First-principles data

* ordered La₂Hf₀.₅Zr₀.₅O₅ [Amm2]: r2SCAN meta-GGA lattice parameter a 11.15 Å, b 4.197 Å, c lattice constant 12.01 Å, ρ 5.819 g/cm^3, average nearest-neighbor distance 2.161 Å
* BaCoZnAl [R3m], +1.5% (11-20) biaxial strain: r2SCAN meta-GGA lattice parameter a 4.324 Å, c lattice constant 17.46 Å, ρ 5.145 g/cm^3, average nearest-neighbor distance 2.655 Å, shortest bond length from Al to its first coordination sphere 2.470 Å, maximum first-shell bond length around aluminum 2.555 Å
* TiCoPtZn [I-4m2]: DFT (PBEsol) lattice parameter a 4.232 Å, c lattice constant 5.969 Å, ρ 11.41 g/cm^3, average nearest-neighbor distance 2.589 Å
* InZnI₃ [C2/m]: r²SCAN+rVV10 lattice parameter a 13.01 Å, b 10.45 Å, c lattice constant 5.614 Å, ρ 4.883 g/cm^3, average nearest-neighbor distance 2.736 Å, angle between the a and c axes of the conventional cell 90.22 degrees